We ran rSCAN on orthorhombic ordered NiSn₀.₁₂₅Ge₀.₁₂₅Si₀.₇₅ in Amm2 (remark: doubtful: it includes the strain energy of another functional's geometry) and found that its energy of mixing from Ni4GeSi3 and Ni4SnSi3 in the Pmm2 structure is 4.462 meV/atom.